Calculated properties

compound  space group  case  method  remark  surface energy per unit area [J/m²]
tetragonal InCd₂NaS₄ (001) surface  I4̄2m  -  r²SCAN  -  0.56
Ni3Be2Si2  R-3m  (0001) surface, no spin  r²SCAN  -  1.76
trigonal TiCaSiF₂ (112̄0) surface  P3m1  -  r²SCAN  -  0.50
monoclinic Lu₃LaTe₆ (131) surface  C2/m  -  r²SCAN  -  0.39
tetragonal Ga₂SiPo (101) surface  I4̄2d  -  r2SCAN+rVV10  may be polar  0.82
tetragonal Ni₂BaP₈ (111) surface  I4/mmm  no spin  r²SCAN  perhaps lowered by a distortion  0.29
hexagonal TlAu₂Na (112̄0) surface  P6₃/mmc  -  r²SCAN  -  0.42
monoclinic Co₂ZnSe₄ (101) surface  C2/m  no spin  r2SCAN+rVV10  -  0.52
rhombohedral ScMgNaTeSe₂ (0001) surface  R3m  -  r²SCAN  -  0.49
monoclinic Li₃Nd₂B₃O₉ (111̄) surface  P2₁/c  -  r2SCAN+rVV10  -  1.07
Cs5RbIn2Bi2As2  C2/m  (001) surface  r2SCAN+rVV10  may be polar  0.31
tetragonal Be₃CdSe₄ (110) surface  I4̄2m  -  r²SCAN  -  0.45
orthorhombic ScDySe₃ (101) surface  Pnma  -  r2SCAN+rVV10  -  0.80
Fe7Ru2Si9  P-3m1  (0001) surface, no spin  r²SCAN  -  1.92
GdLu3O6  R3  (0001) surface  r²SCAN  -  1.60
ScB3  P6/mmm  (20-21) surface  r²SCAN  -  1.69
In3GaS4  Pm  (101) surface  r2SCAN+rVV10  -  0.65
orthorhombic AlYS₃ (101) surface  Pnma  -  r2SCAN+rVV10  -  0.89
orthorhombic nitryl fluoride (100) surface  Cmcm  -  r2SCAN+rVV10  -  0.08
orthorhombic AlInAg₂Te₄ (120) surface  Pmn2₁  -  r²SCAN  -  0.24
hexagonal BeHfGe (101̄2) surface  P6₃/mmc  -  r²SCAN  -  1.73
Cs6Ta5ReOCl2F32  P1  (100) surface  r2SCAN+rVV10  -  0.18
trigonal calcium digermanide (101̄1) surface  P3̄m1  -  r²SCAN  -  0.79
monoclinic Ag₃IO₆ (201) surface  C2/m  -  r²SCAN  -  0.51
orthorhombic Mg₅Bi₄Y₁₅AsSe₁₅ (100) surface  Pmm2  -  r2SCAN+rVV10  -  0.63
orthorhombic Ta₂MgS₄ (100) surface  Pnnm  -  r²SCAN  -  0.80
Na3Li(CN2)2  R-3  (02-21) surface  r²SCAN  -  0.34
orthorhombic BeSiS₃ (110) surface  C222₁  -  r²SCAN  -  0.29
orthorhombic magnesium silicon nitride (130) surface  Pmc2₁  -  r²SCAN  -  1.82
tetragonal MoLi₂SiN₄ (110) surface  I4̄  -  r²SCAN  -  1.49
trigonal W₃Tl₂Te₇I₆ (101̄0) surface  P31m  -  r2SCAN+rVV10  -  0.12
hexagonal Mg₆B₂N (0001) surface  P6̄m2  -  GGA-PBEsol  -  0.57